bixbyite In2O3, In vacancy complexed with a Mo-for-In substitution, on In bonded to 6 O at 2.19 Å on average and In bonded to 6 O at 2.19 Å on average, magnetization 0 μB per cell at charge +2 and 1 μB per cell at charge +1, not the lowest-energy form at charge +1; DD-r²SCAN (remark: one charge is never the lowest (negative U); such barriers missed their lab check, and real ones can be far lower); classical capture barrier from the configuration-coordinate curves (electron capture at charge +2): 0.00 eV; Marcus capture barrier (electron capture at charge +2): 0.00 eV
ordered Ga0.25Al0.75P (P-43m), Rh-for-Ga substitution, ordered alloy, elemental reference states for all atomic chemical potentials; HSE06 (remark: a hybrid suits this metal reservoir poorly; not checked against measurements); formation energy with Fermi level at valence band top (charge -2): 5.34 eV
van der Waals bilayer of monolayer GaSe-type InS on polar monolayer α-In2Se3-type Ga2Se3, 1×1 on 1×1 cells, the polar layer strained to fit, as the polar layer's dipole switches from away from GaSe-type InS to toward it; rev-vdW-DF2 (remark: not checked against measurements); change in the electrostatic potential step (vacuum above minus below): 1.993 V; change in the mean electrostatic potential at GaSe-type InS's atoms relative to the polar layer's: 0.951 V
O at the Σ9 (114)[1-10] symmetric tilt grain boundary in fcc Ir, substituting for Ir, 3.19 solute atoms per nm²; r²SCAN + Landauer transport (remark: this method missed its lab check on pure metals' clean boundaries; a lower structure may exist; may not be converged); specific resistance added to the clean boundary's: 0.167 fΩ m²; specific resistance: 0.717 fΩ m²; mean electron reflection probability: 59.5 %; Landauer conductance per area: 0.8300 ×10¹⁵ S/m²
Q³ α-cristobalite SiO2(101) surface (4.9 SiOH nm⁻²), band of the antisymmetric C-H stretch of CH3 bonded to N (the lower in wavenumber of 2 such; 5 modes per cell) at the reacting site after the step Zr-O-H* + Hf(NMe2)4 → Zr-O-Hf(NMe2)3* + HNMe2 (earlier: ZrCl4 binds at O-H and loses Cl as HCl, then H2O replaces the grafted group's Cl with OH, releasing HCl (three times)), cell area 1.6 nm²; rev-vdW-DF2 (remark: the product may have lower forms); mean length of the stretching bonds: 1.110 Å
clean (111)-oriented Cu2O surface, O atom (bonded to C; one of 5 alike) of intact adsorbed Mo(CO)6, adsorbed at an areal density of 0.81/nm²; r²SCAN on r²SCAN+rVV10 geometries (remark: another termination may be more stable; the surface is metastable, as it has a lower form; partly dissociated, with a bond stretched by over 18%; includes a rearrangement of the slab; a bond of the surface opens); Bader charge of O (ground state): -1.14 e; range of the initial-state O 1s shifts over the like atoms (highest less lowest): 0.44 eV
Al (Fm-3m), Be migration by the vacancy mechanism, on Al's site, paired with a vacancy of Al; r2SCAN (remark: this method missed its lab check on differences between solutes); activation energy of diffusion with equilibrium vacancies: 1.33 eV; activation energy of diffusion at a fixed vacancy concentration: 0.59 eV
clean (10-10) face of GaN, reaction Ga(CH3)3(g) → Ga(CH3)2* + CH3* (dissociative adsorption; Ga(CH3)2 goes to the N atom and CH3 to the B atom) at two bonded surface atoms (bare B and bare N), 1.32 nm² surface cell; HSE06-D3(BJ)//r²SCAN+rVV10 (remark: r2SCAN+rVV10 missed its lab check on barriers); activation barrier (from the adsorbed state): 0.83 eV; transition-state energy (relative to the separated reactants): -0.72 eV; reverse barrier: 0.62 eV
the gas-phase protolysis Pt(CH3)F(CO)2 + HF → PtF2(CO)2 + CH4; ωB97M-V//ωB97X-D3(BJ) (remark: this method missed its lab check on transition metals' reaction enthalpies); reaction enthalpy at 298 K: 0.5 kJ/mol; Gibbs energy of reaction at 100 °C and 1 bar: 6.2 kJ/mol; Gibbs energy of reaction at 200 °C and 1 bar: 7.4 kJ/mol; Gibbs energy of reaction at 300 °C and 1 bar: 8.8 kJ/mol; Gibbs energy of reaction at 400 °C and 1 bar: 10.2 kJ/mol
beta-Si3N4 (P63/m), interstitial H atom complexed with a Ti-for-Si substitution, N↑ − N↓ equivalent to 1 μB at q = -2 and 0 μB at q = -3, higher-lying local minimum at q = -2; r2SCAN (remark: the pair isn't bound at some charges; such values missed their lab check); relaxation energy (charge -2, from the geometry of charge -3): 1.33 eV; Huang Rhys factor (charge -2, from the geometry of charge -3): 26; effective phonon energy (charge -2, along the -2/-3 configuration coordinate): 45 meV; relaxation energy (charge -3, from the geometry of charge -2): 1.09 eV; Huang Rhys factor (charge -3, from the geometry of charge -2): 21; effective phonon energy (charge -3, along the -2/-3 configuration coordinate): 46 meV
extra O atom at an interstitial site near the amorphous HfO2/amorphous In2O3 interface, 1.1 Å into the amorphous In2O3 from interface 2, bonded to 2 In + 1 O at charge +2, bonded to 1 Hf + 3 In at charge -2, Fermi level at the VBM of amorphous In2O3, against O2 molecules; r2SCAN (remark: one site in one model; includes a wider rearrangement of the stack; the defect moves or rebonds away from this site; not converged with the cell's size; its depth differs with its charge; not checked against measurements); formation energy (charge +2): -0.82 eV
cubic Sc2O3 (Ia-3), interstitial H atom complexed with an interstitial H atom, q = 0, point group C1; HSE06 at r²SCAN's lattice (remark: the structure may be metastable in r2SCAN); bond length H-H (at the defect): 0.743 Å
TiO2:Sb,N (rutile, 1 Sb_Ti + 1 N_O in 16 f.u.), lowest-energy configuration found, zero stress, Fmm2, ideal rutile axes a ≤ b; r²SCAN+rVV10 (remark: this method missed its lab check; functionals disagree on whether it's polar; the cell is polar, so this may be a frozen ferroelectric's response; undoped rutile TiO2 comes out much too soft); soft-mode frequency along a: 60 cm-1; soft-mode frequency along b: 60 cm-1; soft-mode frequency along c: 35 cm-1; soft-mode share of the ionic permittivity along a: 0.14; soft-mode share of the ionic permittivity along b: 0.14; soft-mode share of the ionic permittivity along c: 0.77
amorphous Al2O3 with 7.2 OH per nm², O atom (bonded to C and Si, and to Al of the surface) of intact adsorbed SiPh(OMe)3, coverage 0.45 per nm²; r²SCAN ΔSCF on r²SCAN+rVV10 geometries (remark: not checked against measurements; one small patch, and a learned potential made the glass; the surface is metastable, as it has a lower form); core-level O 1s binding-energy shift (relative to O bonded to C and Si in gaseous SiPh(OMe)3, 1.42 and 1.63 Å from its heavy neighbours): 1.01 eV; initial-state part of the O 1s shift (relative to O bonded to C and Si in gaseous SiPh(OMe)3, 1.42 and 1.63 Å from its heavy neighbours): 2.06 eV; final-state (screening) part of the O 1s shift (relative to O bonded to C and Si in gaseous SiPh(OMe)3, 1.42 and 1.63 Å from its heavy neighbours): -1.05 eV
unpassivated (110) face of rutile-structured SnO2, ordered monolayer of the sulfonic acid C6H6O3S (R-SO3H → RSO3* + H*, R = phenyl, H* on a surface anion), molecular coverage 4.66 nm⁻², 2 per periodic cell; rev-vdW-DF2 (remark: this kind of calculation missed its lab check; sensitive to the slab's thickness; not every molecule is bonded to the surface); monolayer thickness (from the uncoated surface's top atom to the molecules', not counting H): 6.4 Å
Si3Ge (P-4m2) with As on 0.521% of the Si sites (1.9×10²⁰ cm⁻³), ordered alloy, periodic array of neutral dopants, site beside 2 Si and 2 Ge, at the undoped r2SCAN lattice, site symmetry mm2, no spin-orbit coupling; TASK on r²SCAN geometries (remark: the same calculation in HSE06 missed its lab check; another form is close in energy, and other methods may prefer it); optical effective mass along c (undoped host with as many electrons in rigid bands): 0.290 m_e; optical effective mass perpendicular to c (undoped host with as many electrons in rigid bands): 0.611 m_e
clean Pt(111), C atom (in CO; bonded to O, and to 3 Pt of the surface) of the adsorbed product of the step Ni(CO)4 → Ni(CO)3* + CO*, adsorbed at an areal density of 0.94/nm²; RPBE ΔSCF on r²SCAN+rVV10 geometries (remark: not checked against measurements; the program warned about the relaxation's electronic state; the product may have lower forms); core-level C 1s binding-energy shift (relative to C bonded to O and Ni in gaseous Ni(CO)4, after adding the adsorbate-free surface's work function): -2.43 eV
Ta2N (P-31m), bound C–vacancy pair, with the vacancy on the Ta site,, C coordinated to 5 Ta, host N displaced off-site, vacancy formation energy included, C from CH4 releasing H2, removed Ta referenced to elemental Ta; PBEsol on rescaled r²SCAN geometries (remark: not checked against measurements); solution energy (without zero-point energy): 3.60 eV; solution energy (with zero-point energy from r2SCAN): 3.07 eV
clean Mo(110), Ru atom (bonded to 5 C, and to 4 Mo of the surface) of intact adsorbed (benzene)(1,3-cyclohexadiene)ruthenium, adsorbed at an areal density of 0.89/nm²; r²SCAN ΔSCF on r²SCAN+rVV10 geometries (remark: not checked against measurements; partly dissociated, with a bond stretched by over 18%; less sure for a transition metal in a compound); core-level Ru 3d5/2 binding-energy shift (relative to Ru bonded to 10 C in gaseous Ru(C6H6)(chd), after adding the adsorbate-free surface's work function): -1.10 eV; initial-state part of the Ru 3d5/2 shift (relative to Ru bonded to 10 C in gaseous Ru(C6H6)(chd), after adding the adsorbate-free surface's work function): 1.52 eV; final-state (screening) part of the Ru 3d5/2 shift (relative to Ru bonded to 10 C in gaseous Ru(C6H6)(chd), after adding the adsorbate-free surface's work function): -2.62 eV
m-HfO2, O vacancy complexed with a W-for-Hf substitution, O site surrounded by 4 Hf atoms averaging 2.20 Å away, m_tot(q = 0) = 2 μB, m_tot(q = -1) = 3 μB, q = -1 not in its ground-state configuration; HSE06 + one-dimensional multiphonon theory (remark: from an extrapolated curve; such values missed their lab check badly, and real capture can be far faster); direct multiphonon capture cross-section at 300 K (electron capture at charge 0): 7.5e-15 cm²; direct multiphonon capture cross-section at 150 K (electron capture at charge 0): 1e-14 cm²; direct multiphonon capture cross-section at 450 K (electron capture at charge 0): 6.2e-15 cm²; direct multiphonon capture coefficient at 300 K (electron capture at charge 0): 7e-08 cm³/s; activation energy of the capture cross-section near 300 K (electron capture at charge 0): -0.01 eV
the gas-phase oxidative addition Ru(cod)(CO)2 + Si2H6 → Ru(SiH3)2(cod)(CO)2, cod: 1,5-cyclooctadiene; ωB97M-V//ωB97X-D3(BJ) (remark: this method missed its lab check on transition metals' reaction enthalpies); reaction enthalpy at 298 K: -185.4 kJ/mol; Gibbs energy of reaction at 100 °C and 1 bar: -113.1 kJ/mol; Gibbs energy of reaction at 200 °C and 1 bar: -93.7 kJ/mol; Gibbs energy of reaction at 300 °C and 1 bar: -74.4 kJ/mol; Gibbs energy of reaction at 400 °C and 1 bar: -55.3 kJ/mol
orthorhombic Sb2Se3 (Pnma), Cu on Sb's site, on the 4c site with 5 Se neighbours at a mean 2.84 Å, in the growth that favours it most, with chemical potentials relative to the elements of -0.31 eV for Cu and -0.62 eV for Sb; r²SCAN+rVV10 with HSE06 band edges (remark: not checked against measurements); formation energy with Fermi level at valence band top (charge +2): 0.26 eV; formation energy with Fermi level at valence band top (charge +1): 1.31 eV; formation energy with Fermi level at valence band top (charge -1): 1.61 eV; formation energy with Fermi level at valence band top (charge -2): 2.13 eV
aqueous [Ru(NH3)4(H2O)2]⁴⁺, octahedral, triplet; B3LYP-D4/C-PCM with 12 explicit outer waters (remark: a species often fell apart among outer waters); mean bond length from Ru to ammonia: 2.086 Å; mean bond length from Ru to water: 1.992 Å; number of hydrogen bonds donated to the outer waters: 14; number of hydrogen bonds accepted from the outer waters: 1
reactant complex of the gas-phase oxidative addition Rh(MeCp) + PH3 → RhH(MeCp)(PH2), on the triplet surface; ωB97M-V//ωB97X-D3(BJ) (remark: not checked against measurements); enthalpy at 298 K relative to the separated reactants: -141.5 kJ/mol
HfSiO4 (I41/amd), Ti-for-Hf substitution complexed with a P-for-Si substitution, q = -3, point group C1; PBEsol at r²SCAN's lattice; mean distance from P to 3 O neighbours (for the defect's P): 1.590 Å
Ni2Si (Pnma), Al on Si's site, rich limits set by the pure elements or spontaneous vacancies, ignoring other compounds; optB86b-vdW on r²SCAN geometries (remark: not checked against measurements); solution energy (Ni-rich, Al from bulk Al): -1.68 eV; solution energy (Si-rich, Al from bulk Al): -0.07 eV
reaction Me-amd* → CH3NC(CH3)NCH2* + H* on Sc/Si-terminated ScSi(010) (axes c < a < b), Me-amd: N,N'-dimethylacetamidinate; r²SCAN+rVV10//rev-vdW-DF2 (remark: the same calculation in rev-vdW-DF2 missed its lab check); activation barrier from the adsorbed reactant: 1.54 eV
superlattice of alternating (001) layers of perovskite BaTiO3 and BaZrO3, period of 1 + 1 cation planes, relaxed to zero stress; PBEsol (remark: not checked against measurements); energy relative to 0.5 perovskite BaTiO3 + 0.5 perovskite BaZrO3: 31.2 meV per formula unit
atomic I adsorbed on Si-terminated NiSi2(111) precovered with 7.8 Cl per nm², 1.15 nm² cell; rev-vdW-DF2 (remark: the surface itself rearranges; the layer rearranges into a higher form than its reference, and a lower one may exist); shortest bond from adsorbate I to surface Si: 2.47 Å
wurtzite AlN (P63mc), Hf-for-Al substitution complexed with a C-for-N substitution, energetically preferred configuration in each charge state; DD-r²SCAN (remark: not checked against measurements); lowest principal value of the elastic dipole (positive if it expands the crystal) (charge -1, Fermi level at the valence band top): 8.5 eV; middle principal value of the elastic dipole (positive if it expands the crystal) (charge -1, Fermi level at the valence band top): 24.0 eV; highest principal value of the elastic dipole (positive if it expands the crystal) (charge -1, Fermi level at the valence band top): 25.2 eV
Si0.5Ge0.5(100)-(2×1) surface, each dimer atom capped by one Cl, etch step (*Ge)(*Si)SiCl2 + Cl(g) → (*Ge)SiCl3 + *Si• (Cl• breaking the Si-Si back bond; once the site has reacted with 1 Cl2), 1.22 nm² surface cell; HSE06-D3(BJ)//r²SCAN+rVV10 (remark: not checked against measurements; includes the strain of a crowded layer; one random arrangement of the alloy; without the halogen atom's spin-orbit coupling); adsorption energy before reaction (negative if bound): -0.27 eV
AlNi3 (Pm-3m), Ni randomly substituted for Al, defect site fraction 12.0/100 overall, 48% on Al sites, spin-polarized with FM initial guess; r²SCAN on PBEsol geometries (remark: any ferromagnetism of this host is weak, and may not be real; this functional tends to overestimate metals' moments); density of states at the Fermi level: 0.95 states/(eV atom)